First-principles data

defect chalcopyrite HgGa2Se4 (I-4); r2SCAN meta-GGA; static k value: 12.5